First-principles data

Se-site Re in free-standing 2H-WSe2 single layer by rev-vdW-DF2 (remark: not checked against measurements) -> formation energy when neutral (from hcp Re and solid Se) 5.92 eV